Computed values

CsH$_{2}$AsO$_{3}$S in Cm by HSE06 => calculated minimum direct energy gap 4.92 eV, calculated E$_{g}$ (with SOC) 4.87 eV
CdZnO2 in I-42d by HSE06 => calculated minimum direct energy gap 1.45 eV, calculated E$_{g}$ (with SOC) 1.44 eV
Ba$_{2}$Si$_{5}$N$_{8}$ in Pmn2$_{1}$ by HSE06 => calculated minimum direct energy gap 4.13 eV, calculated E$_{g}$ (with SOC) 4.14 eV [experiment: optical gap 4.0 eV (approximate, reflection spectra), optical gap 3.98 eV (approximate)]
YBi$_{2}$O$_{4}$Br in P4/mmm by HSE06 => calculated minimum direct energy gap 2.86 eV, calculated E$_{g}$ (with SOC) 2.06 eV, calculated minimum direct band gap with spin-orbit coupling 2.65 eV
NaFeHfS3 in P-1 by r²SCAN => calculated minimum direct energy gap 0.29 eV, calculated E$_{g}$ (with SOC) 0.29 eV
K$_{4}$EuGe$_{2}$Se$_{6}$ in C2 by HSE06 => calculated minimum direct energy gap 2.09 eV
RbKPu$_{2}$Cl$_{8}$ in P2/m by HSE06 => calculated minimum direct energy gap 3.66 eV
monoclinic indium gallium aluminum sulfide (InGaAl2S6) in C2/c by HSE06 => calculated minimum direct energy gap 2.61 eV, calculated E$_{g}$ (with SOC) 2.44 eV